Cu₆PbO₅ (No. 107) / MACE-MPA-0 (machine-learned potential) / E_f -0.43 eV per atom
BAl₂PAs₂ (No. 44) / PET-OMAD-S (machine-learned potential) / E_f -0.21 eV per atom